DFT results

alpha-Co(0001), t_film = 18.1 Å / MEAM (force field) / E_surf: 2.10 J m-2; vs experiment: Co (β (HCP), P63/mmc): mean surface energy 2.1 J/m²
GaInN2 [P3m1], neutral In interstitial, 36-atom cell / r2SCAN / maximum host-atom displacement Δr_max: 0.790 Å
Zn3Cd2S4Se [#160] / PBE / calculated maximum gap around the Fermi energy: 1.118 eV / calculated E_LUMO − E_HOMO: 1.118 eV
SnTiS3Se [#156], Zr_Ti (next to 3 S and 3 Se), substituted fraction x = 1/6 / rVV10 / substitution energy E_sub: -0.82 eV
SnSiGe4C6 [Cm] / r2SCAN / density ρ: 5.714 g cm⁻³ / ⟨dNN⟩: 1.956 Å / a-axis length: 16.99 Å / cell parameter along the b axis: 3.264 Å / c lattice constant: 5.662 Å / β angle of the conventional unit cell: 109.4 degrees
cubic Laves phase Ni2Sc / r2SCAN / density of states N(E) averaged over approximately EF ± 0.4 eV: 0.760 states/eV per atom
4H-ZnS(11-20), t_film = 7.6 Å / PBE0 / calculated VBM–CBM gap: 4.59 eV; vs experiment: bulk ZnS (4H, P63mc): band gap 3.85 eV
AuPd(11-20) [#166], t_film = 10.1 Å / PBE / work function φ: 5.04 eV